[ωB97M-V//ωB97X-D3(BJ)] gaseous Fe(iPr-amd)2, name: bis(N,N'-diisopropylacetamidinato)iron: triplet–quintet electronic energy gap, E(triplet) − E(quintet) = 0.46 eV